Calculated properties

Mo/o-Hf0.5Zr0.5O2/Mo stack in short circuit ((001)-oriented Pca2_1 film, (110)-oriented metal), 8 cation planes thick, ordered alloy, bcc Mo strained to fit the film, single domain, polarization counted from cubic fluorite, with Si in place of all the outermost cations at its top interface, polarized toward the top interface | PBEsol on r2SCAN+rVV10 geometries (remark: not checked against measurements; an interface reacted) | shift of the top interface's electron barrier from the stoichiometric interface's: -0.49 eV
the aqueous cleavage of the Si-Si bond of SiF-Si under the dimer of a nine-atom cage cut from Si(100) and capped with H (a cluster model of silicon) by HF2⁻, 3 further explicit waters, etchant at 1 mol/L, associative path | ωB97M-V/SMD//B3LYP-D4 (remark: this method missed its lab check; rough, as its top isn't a saddle; B3LYP-D4 and ωB97M-V disagree, so the saddle may be misplaced) | gas-phase electronic part of the Gibbs energy barrier at 25 °C: -68.1 kJ/mol | continuum solvation part of the Gibbs energy barrier at 25 °C: 83.0 kJ/mol | zero-point part of the Gibbs energy barrier at 25 °C: 1.0 kJ/mol | thermal enthalpy part of the Gibbs energy barrier at 25 °C: 4.4 kJ/mol | entropic (-TΔS) part of the Gibbs energy barrier at 25 °C: 45.0 kJ/mol
bare α-Al2O3(0001), recoil ejection of O from the surface, kick 25° from the outward normal at a random open azimuth to the O atom, which has 3 O-Al bonds to the surface and lies 0.14 Å below the highest atom, 1.37 nm² cell at 0 K, one trajectory after a recoil of 14.09 eV | r2SCAN molecular dynamics | greatest force pulling the O back: 4.70 eV/Å | rise of the O at the greatest force: 1.38 Å | angle of its flight from the normal (as the O comes clear): 52 degrees | kinetic energy of its lateral motion (as the O comes clear): 1.01 eV | kinetic energy of the slab (as the O comes clear): 1.55 eV | largest displacement in the slab (as the O comes clear): 1.32 Å
an isolated pair of neutral Ca and Sr atoms, lowest electronic state found, relative to the separate atoms | scalar-relativistic CCSD(T) (remark: not checked against measurements) | interaction energy (4 Å apart): -0.010 eV
zincblende gallium monophosphide, substitutional Cu impurity at the Ga site, most stable configuration of each charge state | HSE06 (remark: not checked against measurements) | transition level above the valence band top at a hydrostatic volume change of -1.5% (-1/-2): 0.808 eV | transition level above the valence band top at a hydrostatic volume change of +1.5% (-1/-2): 0.804 eV | transition level above the valence band top at -2% biaxial strain in the (001) plane in the most favourable orientation (-1/-2): 0.798 eV | transition level above the valence band top at +2% biaxial strain in the (001) plane in the most favourable orientation (-1/-2): 0.784 eV | transition level above the valence band top at -1% strain under uniaxial stress along [110] in the most favourable orientation (-1/-2): 0.789 eV | transition level above the valence band top at +1% strain under uniaxial stress along [110] in the most favourable orientation (-1/-2): 0.802 eV
clean (0001) surface of cobalt, C atom (in C7H10Pt; bonded to H and 2 C; one of 2 alike) of reacted Pt(MeCp)Me3 (split into C7H10Pt (on Co) and 2 × CH3 (on Co)), adsorption density 1.19 nm⁻² | PBEsol ΔSCF on r2SCAN+rVV10 geometries (remark: not checked against measurements; other products may be lower) | core-level C 1s binding-energy shift (relative to C bonded to H, 2 C and Pt in gaseous Pt(MeCp)Me3, 1.42, 1.43 and 2.33 Å from its heavy neighbours, after adding the adsorbate-free surface's work function): -1.26 eV
gaseous [CuCl]2, name: copper monochloride dimer | ωB97M-V without VV10//ωB97X-D3(BJ) (remark: not checked against measurements) | mean static electronic polarizability: 10.0 Å³
gaseous Fe(NO), name: nitrosyliron | ωB97M-V//ωB97X-D3(BJ) (remark: not checked against measurements; a ground state's spin is unsure; spin-contaminated) | vertical ionization energy: 7.17 eV | adiabatic ionization energy: 7.07 eV | vertical electron affinity: 1.38 eV | adiabatic electron affinity: 1.44 eV
cleavage of free GeH3(NH2)⁺ into GeH2(NH2) and H with the charge retained on the H fragment | ωB97M-V//ωB97X-D3(BJ) (remark: not checked against measurements) | dissociation energy at 0 K: 7.80 eV
onefold-coordinated O atom bonded to a single Hf near the interface of amorphous HfO2 on monolayer WS2, 1.4 Å into the amorphous HfO2 from interface 1, total charge 0, reaction: O-H + H′2 → O-H′ + HH′ | r2SCAN+rVV10 + harmonic transition-state theory (remark: one path at one site in one model; more than one step, with one saddle converged; only H's modes are counted, with one too many at the saddle; no tunnelling; not checked against measurements) | kinetic isotope effect on the forward rate, hydrogen over deuterium (at 125 °C): 1.3 | kinetic isotope effect on the forward rate, hydrogen over deuterium (at 400 °C): 1.3 | kinetic isotope effect on the reverse rate, hydrogen over deuterium (at 125 °C): 1.3 | kinetic isotope effect on the reverse rate, hydrogen over deuterium (at 400 °C): 1.3
amorphous In-Ga-Zn oxide (In:Ga:Zn = 2:1:2), Ga atom (bonded to 4 O; to 5 O without the defect; 2.49 Å from the defect) at an O vacancy (charge 0; the missing O was bonded to 2 In, 1 Ga and 1 Zn; nearest metals Zn at 1.5 Å, In at 1.9 Å, Ga at 2.5 Å, In at 2.6 Å and Zn at 3.1 Å) | LAK on r2SCAN geometries (remark: such values missed their lab check; a learned potential made the glass) | quadrupole coupling C_Q of ⁷¹Ga: -25.6 MHz
the aqueous cleavage of the Mo-O bond of MoO2(OH)-OMoO2OH (a cluster model of MoO3) by H2O2 (keeping its O-O bond), 3 further explicit waters, etchant at 1 mol/L, a path on which the metal first binds the new group | PBE0-D3(BJ)/SMD//B3LYP-D4 (remark: this method missed its lab check; no saddle was found, so a constrained structure stands in for it; includes the metal's uptake of water; the metal may hold too few waters; forms with a further bridge, which can be much lower, were left out) | Gibbs energy of the first transition state relative to the separated reactants (Mo-O forms, 25 °C): 16.1 kJ/mol